DFT-PBEsol run on CdZn3O4 (space group Pmm2), Ni substituting for Zn (site 2 of 2), 1 in 12 (remark: doubtful: the moment doesn't fit the electron count, so bands are partly filled on this k-mesh) finished: M_tot per cell = 2.319 Bohr magnetons, largest local magnetic moment (spin contribution) = 1.546 Bohr magnetons